1. clean Si(001)-2×1 with −3.0% in-plane biaxial strain, reaction Si2H6(g) → SiH3* + SiH3* (dissociative adsorption; the two halves go to facing atoms of two dimer rows) at whichever two nearby dimer atoms give the lowest path (bare Si and bare Si), 2.22 nm² cell: transition-state theory on RPBE//r2SCAN+rVV10 (remark: r2SCAN+rVV10 missed its lab check on barriers; a state with two lone dangling bonds may have a lower, spin-polarized form) log10 of the rate in s⁻¹ per unoccupied site for gas-phase reactant at 1 Torr crossing the barrier at 400 °C -4.8, log10 of the rate in s⁻¹ per unoccupied site for gas-phase reactant at 1 Torr crossing the barrier at 600 °C -3.2, log10 of the rate in s⁻¹ per unoccupied site for gas-phase reactant at 1 Torr crossing the barrier at 800 °C -2.2, log10 of the rate in s⁻¹ per unoccupied site for gas-phase reactant at 1 Torr crossing the barrier at 1000 °C -1.5
2. α-cristobalite SiO2(101) with 4.9 single silanols per nm², etch step (*O)3Si(OCH3) + HF(g) → (*O)2SiF(OCH3) + *OH (HF breaking the Si-O back bond), 1.63 nm² cell: transition-state theory on RPBE//r2SCAN+rVV10 (remark: r2SCAN+rVV10 missed its lab check on barriers) log10 of the forward rate per vacant site (s⁻¹) from the gas at a reactant partial pressure of 1 Torr and 250 °C -9.5, log10 of the forward rate per vacant site (s⁻¹) from the gas at a reactant partial pressure of 1 Torr and 600 °C -4.7, log base 10 of the per-second reaction rate constant of the adsorbed species at 25 °C -14.5, log base 10 of the per-second reaction rate constant of the adsorbed species at 250 °C -2.9, log base 10 of the per-second reaction rate constant of the adsorbed species at 600 °C 3.3